trigonal Hf2YN3 [P-3m1, No. 164]
functional: PBEsol
shear modulus G: 170 GPa
Young's modulus of elasticity: 413 GPa

monoclinic Ir7Co24HfSc16 [C2/m, No. 12]
functional: r2SCAN
shear modulus G: 51 GPa
Young's modulus of elasticity: 138 GPa

SrIrBe [P4/nmm]
functional: r2SCAN+rVV10
shear modulus G: 20 GPa
Young's modulus of elasticity: 51 GPa

LaHfPt [P4/nmm]
functional: r2SCAN
shear modulus G: 26 GPa
Young's modulus of elasticity: 71 GPa

hexagonal AgRa [P6_3/mmc, No. 194]
functional: r2SCAN+rVV10
shear modulus G: 7 GPa
Young's modulus of elasticity: 18 GPa

tetragonal Bi3Sr7O2 [I4/mmm, No. 139]
functional: r2SCAN+rVV10
shear modulus G: 22 GPa
Young's modulus of elasticity: 55 GPa

cubic Re2NaO6 [Fm-3m, No. 225]
functional: r2SCAN
shear modulus G: 124 GPa
Young's modulus of elasticity: 319 GPa

monoclinic ZnNiLa2 [P2_1/m, No. 11]
functional: r2SCAN
shear modulus G: 11 GPa
Young's modulus of elasticity: 29 GPa

monoclinic Sr4PI5 [C2/m, No. 12]
functional: r2SCAN
shear modulus G: 10 GPa
Young's modulus of elasticity: 26 GPa

orthorhombic WSr3N4 [Pmn2_1, No. 31]
functional: r2SCAN
shear modulus G: 17 GPa
Young's modulus of elasticity: 49 GPa

orthorhombic Cu2BaS2
functional: r2SCAN+rVV10
shear modulus G: 38 GPa
Young's modulus of elasticity: 98 GPa

tetragonal In3Os [P4_2/mnm, No. 136]
functional: r2SCAN+rVV10
shear modulus G: 61 GPa
Young's modulus of elasticity: 154 GPa

monoclinic Ni2Zr6N [C2/m, No. 12]
functional: r2SCAN
shear modulus G: 54 GPa
Young's modulus of elasticity: 142 GPa

Lu6TaBi2 [P-62m]
functional: r2SCAN
shear modulus G: 38 GPa
Young's modulus of elasticity: 95 GPa

MoIn31Sn16S16 [P2]
functional: r2SCAN+rVV10
shear modulus G: 17 GPa
Young's modulus of elasticity: 45 GPa

Y4Co3Ga16 [P4/mmm]
functional: r2SCAN
shear modulus G: 66 GPa
Young's modulus of elasticity: 161 GPa

rhombohedral SnSiO3 [R-3, No. 148]
functional: r2SCAN+rVV10
shear modulus G: 45 GPa
Young's modulus of elasticity: 106 GPa

hexagonal NbSe [P-6m2, No. 187]
functional: r2SCAN+rVV10
shear modulus G: 88 GPa
Young's modulus of elasticity: 224 GPa

rhombohedral SnFe3Ge [R-3m, No. 166]
functional: r2SCAN
shear modulus G: 49 GPa
Young's modulus of elasticity: 126 GPa

tetragonal Zn2Pd6Li [P4_2/mnm, No. 136]
functional: r2SCAN
shear modulus G: 52 GPa
Young's modulus of elasticity: 140 GPa

purple plague (Al2Au)
functional: r2SCAN
shear modulus G: 45 GPa
Young's modulus of elasticity: 119 GPa

monoclinic IrLa2Ge2 [C2/m, No. 12]
functional: r2SCAN
shear modulus G: 31 GPa
Young's modulus of elasticity: 82 GPa

hexagonal Al2Mn3Th [P6/mmm, No. 191]
functional: r2SCAN
shear modulus G: 59 GPa
Young's modulus of elasticity: 141 GPa

tetragonal Sc2La2O [P4/mmm, No. 123]
functional: r2SCAN
shear modulus G: 45 GPa
Young's modulus of elasticity: 109 GPa

cubic Pd21Sc2P6 [Fm-3m, No. 225]
functional: r2SCAN
shear modulus G: 47 GPa
Young's modulus of elasticity: 130 GPa

trigonal TaGeSi [P3_212, No. 153]
functional: r2SCAN
shear modulus G: 137 GPa
Young's modulus of elasticity: 327 GPa

orthorhombic RuTi3 [Immm, No. 71]
functional: LDA
shear modulus G: 77 GPa
Young's modulus of elasticity: 201 GPa

K2HfO3 [P63/mcm]
functional: r2SCAN
shear modulus G: 43 GPa
Young's modulus of elasticity: 112 GPa

orthorhombic TbAsTe [Pnma, No. 62]
functional: r2SCAN
shear modulus G: 40 GPa
Young's modulus of elasticity: 99 GPa

La3Ni6Al2 [Im-3m]
functional: r2SCAN
shear modulus G: 36 GPa
Young's modulus of elasticity: 94 GPa

tetragonal Pb2Pt [I4/mcm, No. 140]
functional: r2SCAN+rVV10
shear modulus G: 18 GPa
Young's modulus of elasticity: 51 GPa

tetragonal SnY2Se [I4_1/amd, No. 141]
functional: r2SCAN
shear modulus G: 41 GPa
Young's modulus of elasticity: 102 GPa